DFT results

Compound & Symmetry & Case & Method & Result \\
\hline
tetragonal AuCu$_{3}$Hg$_{4}$ & P4/mmm & with the lattice vectors of AuCu$_{3}$Zn$_{4}$ & PBEsol & D(E) averaged from about 0.2 eV below to about 0.2 eV above E$_{F}$ 0.226 states/eV per atom \\
orthorhombic lithium metatitanate (Li$_{2}$TiO$_{3}$) & Imm2 & - & PET-MAD-S 1.6 (machine-learned potential) & arithmetic mean of the Voigt and Reuss shear moduli 80.43 GPa; Hill Young's modulus E$_{H}$ 195.2 GPa; isotropic Poisson ratio (VRH) 0.213; longitudinal wave speed c$_{L}$ in a polycrystal 7.897 km/s; isotropic aggregate V$_{S}$ 4.766 km/s; Θ$_{D}$ (elastic) 766.4 K \\